Compound, Symmetry, System, Functional, Result
BaCoGd2O5, "Immm, #71", -, r2SCAN+U, maximum atomic magnetic moment μ_max 6.85 μ_B; μ0M 0.00 T; E(lowest non-FM order) − E(FM) -21 meV per magnetic atom
As2Ni4Y, "P42/mnm, #136", -, r2SCAN, ΔHf -0.65 eV/atom
Tl2AlTeI3, P21, -, HSE06, calculated bandgap energy 2.07 eV
Cr2Te2BrCl, Pmm2, -, r2SCAN+rVV10, density ρ 5.16 g/cm3; signed distance to the hull of all other phases (positive above) 36 meV per atom; cohesive energy 3.36 eV/atom; total DOS at the Fermi energy 0.19 per eV per atom
Ag2BrI, "I41/amd, #141", -, r2SCAN+rVV10, net magnetic moment μ 0.00 μ_B/atom
Sn impurity in Al30Ga18N48 strained by −1%, -, -, HSE (32% exact exchange), energy above the strain-free binary end members 25 meV per cation
HfPt2, "I4/mmm, #139", (001) slab, r2SCAN, E_surf 1.77 J/m²
Hf2OsV3, "R-3m, #166", -, r2SCAN, atomic volume 16.1 A^3/atom